orthorhombic LaScO₃ by PBEsol -> root-mean-square radius of the electron polaron 1.8 Å, electron-polaron maximum atomic displacement Δτ_max 0.160 Å